optB88-vdW//rev-vdW-DF2 gives N(CH3)3 adsorbed on Ni-terminated δ-Ni2Si(100) (axes b < a < c) (remark: the same calculation in rev-vdW-DF2 missed its lab check) an adsorption energy (negative if bound) of -1.57 eV and a formation energy (against CH4(g), NH3(g) and H2(g)) of 1.04 eV. RPBE-D3//r²SCAN+rVV10 gives atomic F adsorbed on amorphous Al2O3 with 7.2 F per nm² (coverage 0.90 per nm²) (remark: not checked against measurements; one small patch, and a learned potential made the glass; the surface is metastable, as it has a lower form; a bond of the surface opens) an adsorption energy (negative if bound) of -2.53 eV and an adsorption energy (against half a free F2 molecule) of -1.55 eV.